Simulation summary

monoclinic As3 Ba3 In2 P1 (space group C2), at 1 GPa; PBEsol; V/N: 30.1 Å³/atom
orthorhombic barium strontium calcium germanide BaSrCa2Ge2 (space group Pmn21), fixed BaSrCa2Sn2 cell; HSE06; average nearest-neighbor distance: 3.291 angstrom; avg. NN distance at the Ge site (9 neighbors): 3.508 angstrom
tetragonal Cu2 O2 Sc1 Te2 Y1 (space group P4mm), fixed YScCu2O2Se2 cell; r2SCAN; lowest q = 0 optical phonon frequency ν_opt (minus sign if imaginary): 76.81 cm-1; one-third of the trace of the high-frequency dielectric tensor: 9.334; isotropically averaged refractive index n(λ → ∞): 3.055
tetragonal Cd5 O1 S4 (space group I-4m2); PBEsol; electron band mass: 0.09 m_0
orthorhombic scandium silicide ScSi2 (space group Cmcm), fixed ScGe2 cell; r2SCAN; lowest q = 0 optical phonon frequency ν_opt (minus sign if imaginary): 86.00 cm-1
Ge2SeTe (space group R3m); HSE06; calculated minimum direct energy gap: 1.474 eV
tetragonal silver aluminum tin telluride AgAlSnTe4 (space group I-4); r2SCAN; density: 5.335 g/cm³; average nearest-neighbor distance: 2.686 angstrom; cell parameter a: 6.328 angstrom; unit-cell parameter c: 11.88 angstrom; avg. NN distance at the Te site (3 neighbors): 2.744 angstrom
tetragonal cadmium cobalt phosphide CdCo2P2 (space group I4/mmm), +0.75% biaxial strain parallel to (100); r2SCAN; V/N: 13.3 Å³/atom